GaAlNAs (P-6m2)
functional: DFT-PBE
formation energy: 0.28 eV/atom

Al4Te2SeS (P3m1)
functional: PET-OMat-S+D3(BJ) (machine-learned potential)
remark: without LO-TO splitting
highest-frequency Γ mode without LO–TO splitting: 445 cm-1

cubic Sn₃Ge₅ (P4̄3m, No. 215)
functional: MACE-MPA-0 (machine-learned potential)
compression modulus: 53 GPa

tetragonal Li₅Cl₄Br (I4/mmm, No. 139), at p = 12 GPa
functional: DFT-PBEsol
unit-cell parameter a: 3.380 angstrom
lattice constant c: 23.84 angstrom
ρ: 3.127 g/cm3
average nearest-neighbor distance ⟨dNN⟩: 2.342 angstrom
shortest Li–X distance (X in the first shell): 2.317 angstrom
longest Li–X distance (X = first-shell neighbor): 2.478 angstrom

MoReSe₄, sheet
functional: DFT (LDA)
E_vac − EF: 4.58 eV

rhombohedral BaAl₂TiO₆ (R32, No. 155)
functional: DFT-PBE
ρ: 4.976 g/cm3
average nearest-neighbor distance ⟨dNN⟩: 1.935 angstrom
unit-cell parameter a: 5.348 angstrom
lattice constant c: 13.55 angstrom
average of the 3 shortest interatomic distances from the Ba site: 2.494 angstrom

monoclinic Ta₄Co₆RhCu (Cm, No. 8), -2.4% equibiaxial strain in (100)
functional: DFT-PBEsol
unit-cell parameter a: 8.554 angstrom
b-axis length: 4.647 angstrom
lattice constant c: 7.480 angstrom
ρ: 13.89 g/cm3
average nearest-neighbor distance ⟨dNN⟩: 2.430 angstrom
shortest Co–X distance (X in the first shell): 2.288 angstrom

cubic HfWSi (F4̄3m, No. 216)
functional: DFT-PBE
V/N: 19.9 Å^3/atom

monoclinic GaAl₇P₈ (Pm, No. 6)
functional: DFT-r2SCAN
lowest optical phonon frequency at Γ (imaginary shown as negative): 100.0 cm-1
mean electronic dielectric constant ε∞: 7.612
mean long-wavelength refractive index: 2.759

Pt₂ZrTiS₈, sheet
functional: HSEsol
theoretical bandgap: 1.35 eV

Ga6Al2P7As (P3m1), +2.25% biaxial strain in the (0001) plane
functional: DFT-r2SCAN
V/N: 21.4 Å^3/atom

tetragonal ZrV₂N₃ (I4/mmm, No. 139)
functional: DFT-PBE
V/N: 10.1 Å^3/atom